{"compound": "the reaction OH* → H* + O* on Ru(10-11)", "method": "r2SCAN+rVV10//rev-vdW-DF2", "remark": "not checked against measurements", "energy change of the surface reaction, each species adsorbed on its own [eV]": -0.61}